Computed values

Crystal	Symmetry	Case	Method	Remark	Work function [eV]
rhombohedral Rh-Pt compound RhPt3	#166	(11-20) surface, 8.2 Å film	vdW-DF-cx	-	5.10
tetragonal Ta-Ni-Al compound TaNiAl2	#123	(110) surface, 4.0 Å film	PBEsol	-	4.39
tetragonal Sc-Ti-Zn compound Sc2TiZn3	#123	(110) surface, 4.6 Å film	r2SCAN	-	4.00
Ti6AuGa5	Immm	(001) surface, 5.9 Å film	HSE06	-	4.04
tetragonal Ag-Cu compound Ag7Cu3	#123	(110) surface, 8.1 Å film	HISS	-	4.09
hexagonal tungsten molybdenum carbide W3MoC4	#187	(11-20) surface, 4.3 Å film	PBEsol	-	4.54
orthorhombic Co2 Ge1 N1 Sr1	#63	(100) surface, 3.9 Å film	r2SCAN	-	3.20
tetragonal cesium fluoride CsF2	#139	(001) surface, 17.8 Å film	vdW-DF3-opt1	-	7.20
cubic hafnium ruthenium antimonide HfRuSb	#216	(110) surface, 8.8 Å film	PBEsol	-	4.08
MgRuGa	Amm2	(100) surface, 14.7 Å film	LDA	-	4.36
cubic Ti-Mn-Pt-Al compound TiMnPtAl	#216	(110) surface, 6.3 Å film	PBEsol	-	4.67
Ta2W3Mo2	-	(10-11) film, about 11 Å thick (on the ordered crystal's own axes), with Ti for the outermost Ta	PBEsol	-	3.77
tetragonal Fe-Co-Pd compound Fe3Co2Pd	#123	(110) surface, 7.7 Å film	r²SCAN+rVV10	-	4.85
LaCoAl	Pbcm	(100) surface, 5.6 Å film	r2SCAN	-	2.11
tetragonal Hf-Pd compound Hf3Pd5	#123	(110) surface, 12.0 Å film	mBEEF	-	4.17
Ti4Nb3	I4/mmm	(110) surface, 4.6 Å film	r2SCAN	-	4.38
trigonal tantalum niobium silver sulfide TaNbAgS4	#156	two-dimensional structure, 1 layer	HSE03+SOC	doubtful	6.00
zirconium tantalum selenide Zr3TaSe8	-	two-dimensional structure	r2SCAN	-	5.08
orthorhombic As1 La1 S1	#62	(010) surface, 3.9 Å film	r2SCAN	doubtful	4.91
tantalum telluride Ta2Te3	-	Se substitutional on Te (site 1 of 3) in a sheet, 1 in 18	TM	-	4.27
BaIr	R-3m	(11-20) surface, 6.5 Å film	r2SCAN	-	2.24
rhombohedral magnesium scandium oxide MgSc2O	#160	(11-20) surface, 9.6 Å film	PBEsol	-	3.16
cubic Ti-Rh-Co-Sn compound TiRhCoSn	#216	(110) surface, 6.5 Å film	LDA	not the ground state	4.34
tetragonal yttrium antimonide Y2Sb	#129	(100) surface, 6.6 Å film	HSE06	-	3.08